First-principles data

compound & case & functional & remark & result \\
\hline
reaction MoO2(acac)2* → MoO2(acac)* + acac* on Mo(110) precovered with 9.1 O per nm² & 1.75 nm² cell, acac: acetylacetonate & harmonic transition-state theory on r²SCAN+rVV10//rev-vdW-DF2 & the same calculation in rev-vdW-DF2 missed its lab check on clean surfaces' barriers; the barrier may be too high, as the path starts above the reactants' lowest state; DFT didn't follow the whole path; may be too fast, as any rise to the separated fragments isn't counted & lg(k$_{fwd}$/s⁻¹) at 200 °C 1.5; lg(k$_{fwd}$/s⁻¹) at 300 °C 3.8; lg(k$_{fwd}$/s⁻¹) at 400 °C 5.4; log10 γ (reaction probability per gas-phase collision with the surface, no blocking by the layer, 300 °C) 0.0 \\
elementary step Si$_3$H$_8$* → SiH$_3$SiH$_2$* + SiH$_3$* over the Si termination of TaSi$_2$(10$\bar{1}$2) covered by an additional 11.8 Si atoms per nm² & periodic surface cell of 1.53 square nanometres & harmonic transition-state theory on optB88-vdW//rev-vdW-DF2 & the same calculation in rev-vdW-DF2 missed its lab check on clean surfaces' barriers & lg(k$_{fwd}$/s⁻¹) at 200 °C -0.3; lg(k$_{fwd}$/s⁻¹) at 300 °C 1.8; lg(k$_{fwd}$/s⁻¹) at 400 °C 3.3; log10 of the reverse rate constant in s⁻¹ at 300 °C, per site at unit coverages -9.3; log₁₀ of the surface reaction probability per collision from the gas phase at 300 °C -8.4 \\
C$_2$H$_4$(a) → CH$_2$CH(a) + H(a) on the Al-terminated (100) face of NiAl & - & harmonic transition-state theory on optB88-vdW//rev-vdW-DF2 & the same calculation in rev-vdW-DF2 missed its lab check on barriers & lg(k$_{fwd}$/s⁻¹) at 200 °C 0.4; lg(k$_{fwd}$/s⁻¹) at 300 °C 2.6; lg(k$_{fwd}$/s⁻¹) at 400 °C 4.1; log10 of the reverse rate constant in s⁻¹ at 300 °C, per site at unit coverages 2.3; log₁₀ of the surface reaction probability per collision from the gas phase at 300 °C 0.0 \\
reaction MoOCl$_4$* + SiCl$_3$* → MoOCl$_3$* + SiCl$_4$* on Mo/Si-terminated tetragonal MoSi$_2$(110) & - & harmonic transition-state theory on rev-vdW-DF2 & this method missed its lab check on barriers & 200 °C forward rate constant per site at unit coverages, log10(k/s⁻¹) 5.7; 300 °C forward rate constant per site at unit coverages, log10(k/s⁻¹) 6.9; 400 °C forward rate constant per site at unit coverages, log10(k/s⁻¹) 7.8; log10 of the reverse rate constant in s⁻¹ at 300 °C, per site at unit coverages 4.3 \\
reaction Ru(Me-amd)2(CO)2* → Ru(Me-amd)2(CO)* + CO* on Ru(0001) precovered with 1.9 Me-amd per nm² & 1.59 nm² cell, Me-amd: N,N'-dimethylacetamidinate & harmonic transition-state theory on r²SCAN+rVV10//rev-vdW-DF2 & the same calculation in rev-vdW-DF2 missed its lab check on clean surfaces' barriers; no saddle, as the path falls straight to the products; may be too fast, as any rise to the separated fragments isn't counted & lg(k$_{fwd}$/s⁻¹) at 200 °C 13.0; lg(k$_{fwd}$/s⁻¹) at 300 °C 13.0; lg(k$_{fwd}$/s⁻¹) at 400 °C 13.0; log10 γ (reaction probability per gas-phase collision with the surface, no blocking by the layer, 300 °C) 0.0 \\
reaction Co(acac)3* → Co(acac)2* + acac* on Si-terminated CoSi2(111) precovered with 5.4 Cl per nm² & 1.49 nm² cell, acac: acetylacetonate & harmonic transition-state theory on r²SCAN+rVV10//rev-vdW-DF2 & the same calculation in rev-vdW-DF2 missed its lab check on clean surfaces' barriers; the barrier may be far too high, as the path may not begin at the reactant's lowest pose; a lower path may have been missed; DFT didn't follow the whole path; may be too fast, as any rise to the separated fragments isn't counted & lg(k$_{fwd}$/s⁻¹) at 200 °C 3.4; lg(k$_{fwd}$/s⁻¹) at 300 °C 5.3; lg(k$_{fwd}$/s⁻¹) at 400 °C 6.6; log10 γ (reaction probability per gas-phase collision with the surface, no blocking by the layer, 300 °C) -7.2 \\
H-transfer step from adsorbed C$_2$H$_4$ to the Ir(100) surface, C$_2$H$_4$* → CH$_2$CH* + H* & - & harmonic transition-state theory on rev-vdW-DF2 & this method missed its lab check on barriers & lg(k$_{fwd}$/s⁻¹) at 200 °C 11.2; lg(k$_{fwd}$/s⁻¹) at 300 °C 11.4; lg(k$_{fwd}$/s⁻¹) at 400 °C 11.6; log10 of the reverse rate constant in s⁻¹ at 300 °C, per site at unit coverages 6.4; log₁₀ of the surface reaction probability per collision from the gas phase at 300 °C 0.0 \\
the reaction Hf(CH3)2(Cp)* → Hf(CH3)2* + (Cp)* on Si-terminated HfSi(210) (axes b < c < a) & - & harmonic transition-state theory on RPBE//rev-vdW-DF2 & DFT didn't follow the whole path & lg(k$_{fwd}$/s⁻¹) at 200 °C -0.1; lg(k$_{fwd}$/s⁻¹) at 300 °C 2.4; lg(k$_{fwd}$/s⁻¹) at 400 °C 4.1; log10 of the reverse rate constant in s⁻¹ at 300 °C, per site at unit coverages 8.1 \\